Calculated properties

We ran HSEsol on KNa2YBr5Cl (No. 1) (remark: doubtful: it includes the strain energy of another functional's geometry) and found that its ΔE_mix vs. R3 KNa2YCl6 and R3 KNa2YBr6 is -1.385 meV atom⁻¹.